With r2SCAN with HSE06 band edges, we obtain for indium-site potassium in indium gallium zinc oxide (R3m) (in the growth that favours it most, with chemical potentials relative to the elements of -2.23 eV for K and -2.98 eV for In) (remark: not checked against measurements) a formation energy in the -2 charge state with the Fermi level at the valence band maximum of 6.98 eV and a formation energy for E_F in the middle of the band gap of 3.95 eV.
With HSE06-D3(BJ)//r2SCAN+rVV10 with a ωB97M-V cluster correction, we obtain for the etch step (*O)3Si(OCH3) + HF(g) + H2O(g) → (*O)2SiF(OCH3) + *OH + H2O(g) (HF breaking the Si-O back bond, with H2O as the proton's relay) on (101)-oriented α-cristobalite SiO2 with 4.9 single surface silanol groups per square nanometer (1.63 nm² cell) (remark: r2SCAN+rVV10 missed its lab check on barriers) an activation energy from the adsorbed state of 1.20 eV and a ΔE‡ measured from the separated reactants of -0.12 eV.